Calculated properties

BaGaAsO [P63mc], at 600 K by DFT (r2SCAN) → median phonon mean free path for heat conduction 12 nm, median phonon group velocity (heat-carrying modes) 2.0 km s⁻¹, median phonon lifetime (heat-carrying modes) 6.1 ps
cobalt monogermanide [Pnma, #62], temp. 300 K by DFT (r2SCAN) → phonon frequency below which 50% of the heat is carried 97 cm-1, phonon frequency below which 90% of the heat is carried 211 cm-1
Zn4MnTe5 [Cm, #8] by hybrid DFT (HSE06) → electronic contribution to the dielectric constant 7.08, real part of the refractive index 2.66, optical birefringence 0.006, optical reflectivity at photon energies below Eg 0.206, clamped-ion polarisability 45.8 Å³ per formula unit
Y2ScSbO7 [Imma, #74] by DFT (r2SCAN) → conduction-band Fröhlich electron–phonon coupling constant 2.23, polaronic binding energy of a conduction electron 151 meV, effective mass of the electron polaron 0.88 mₑ, dimensionless Fröhlich hole–phonon coupling constant 3.47, binding energy of the hole polaron 239 meV, hole effective mass including the polaron correction 3.2 mₑ
SrZrGeO5 [C2/c, #15] by DFT (r2SCAN) → ε(0) 18.5
Lu(OH)2Cl [Pnma] by hybrid DFT (HSE06) → electronic contribution to the dielectric constant 3.26, real part of the refractive index 1.81, optical birefringence 0.056, optical reflectivity at photon energies below Eg 0.082, clamped-ion polarisability 6.90 Å³ per formula unit
scandium thiophosphate [P-1, #2], holes by r2SCAN with spin–orbit coupling → thermopower at 600 K for a doping level of 1e+18 cm⁻³ 703 uV/K, thermopower at 600 K for a doping level of 1e+19 cm⁻³ 505 uV/K, thermopower at 600 K for a doping level of 1e+20 cm⁻³ 310 uV/K, thermopower at 600 K for a doping level of 1e+21 cm⁻³ 136 uV/K
diaboleite (Pb2Cu(OH)4Cl2) by r2SCAN+rVV10 → E_form -1.18 eV per atom
copper(I) hexafluoroantimonate [Fm-3m, #225] by HSE06 with spin–orbit coupling → intrinsic charge-carrier density (ni, 300 K) 3.4e+16 per cm³, intrinsic charge-carrier density (ni, 600 K) 4.8e+18 per cm³, intrinsic charge-carrier density (ni, 900 K) 3e+19 per cm³
NaDyS2 [R-3m], holes by r2SCAN with spin–orbit coupling → largest ratio of power factor to scattering time at 300 K with a thermopower of at least 100 μV/K in magnitude 14 ×10¹⁰ W/(m K² s)
Sc2TiO5 [Cmcm], holes by HSE06 with spin–orbit coupling → thermopower at 300 K for a doping level of 1e+18 cm⁻³ 615 uV/K, thermopower at 300 K for a doping level of 1e+19 cm⁻³ 417 uV/K, thermopower at 300 K for a doping level of 1e+20 cm⁻³ 227 uV/K, thermopower at 300 K for a doping level of 1e+21 cm⁻³ 87 uV/K
Sr4CrTaO8 [Cmmm, #65] by r2SCAN+U and HSE06 → electronic contribution to the dielectric constant 3.95, phonon contribution to the static permittivity 14.1, real part of the refractive index 1.99, optical birefringence 0.013, optical reflectivity at photon energies below Eg 0.109, clamped-ion polarisability 23.0 Å³ per formula unit
KZn(CO3)F [P-6c2, #188] by DFT (r2SCAN) → refractive index n⊥ for polarisation normal to c 1.613, refractive index for light polarized along the c axis 1.487
Y4Ti3O12 [P-1] by DFT (r2SCAN) → ε(0) 18.0
osmium digermanide [C2/m, #12], holes by r2SCAN with spin–orbit coupling (remark: The undoped crystal's own electrons and holes change the coefficient by 10 μV/K or more up to 10²⁰ per cm³ at 300 K, up to 10²⁰ at 600 K and up to 10²¹ at 900 K, and the second set's often at heavier doping and lower temperature too. Those values hang on the overlap, and on giving electrons and holes the same relaxation time. HSE06 gives these bands a gap of 0.22 eV) → thermopower at 900 K for a doping level of 1e+18 cm⁻³ 41 uV/K, thermopower at 900 K for a doping level of 1e+19 cm⁻³ 43 uV/K, thermopower at 900 K for a doping level of 1e+20 cm⁻³ 59 uV/K, thermopower at 900 K for a doping level of 1e+21 cm⁻³ 98 uV/K
NaY3SiS7 [P63, #173] by DFT (r2SCAN) → u_rms,∥c(Na, 298 K) 0.094 angstrom, r.m.s. amplitude of thermal vibration of Na transverse to the c-axis at T = 298 K 0.093 angstrom, u_rms,∥c(Y, 298 K) 0.095 angstrom, r.m.s. amplitude of thermal vibration of Y transverse to the c-axis at T = 298 K 0.087 angstrom, u_rms,∥c(Si, 298 K) 0.072 angstrom, r.m.s. amplitude of thermal vibration of Si transverse to the c-axis at T = 298 K 0.084 angstrom